r2SCAN+U ΔSCF, scaled to measurement run on La₂B₄O₉ in P-1 finished: estimated position of the lowest-energy 4f–5d absorption of trivalent cerium = 4.05 eV
r2SCAN run on HfNb₆Mo₂(310) slab in C2/m finished: surface energy σ = 2.31 J/m²
r2SCAN run on Ti3Si4 in Cmcm, (113) surface finished: surface energy σ = 1.39 J/m²
py-sc-fermi, on r2SCAN's energies with HSE06's band edges run on orthorhombic CaZrO3 in Pnma finished: log₁₀ of the 300 K free-electron density in electrons per cubic centimeter = 12.2, E_CBM − EF (T = 300 K) = 0.42 eV, base-10 logarithm of the donor concentration in solid solution (atoms/cm³) = 19.6
G0W0@r2SCAN (with r2SCAN's spin-orbit coupling added) run on ScInTe3 in C2/m finished: calculated smallest direct gap from G0W0 with spin-orbit coupling = 0.95 eV, calculated ΔEg (direct minus fundamental, SOC-corrected G0W0) = 0.04 eV
r2SCAN run on pyrochlore Y₂Hf₂O₇(110) slab finished: surface energy σ = 1.45 J/m²
r2SCAN run on Ti₄FeNi in F-43m finished: elongation of the Wulff shape = 1, Wulff shape flatness = 1, mean surface energy of the equilibrium morphology = 2.27 J/m², ΔEf (5 nm particle) = 0.051 eV per atom, equilibrium morphology sphericity = 0.99
r2SCAN+rVV10 run on GaTeCl(010) slab in Pnnm finished: surface energy σ = 0.13 J/m²